At the r2SCAN meta-GGA level, Pd2V3TeS6 in P-62m shows a states at Fermi level with spin-orbit coupling of 0.52 per eV per atom.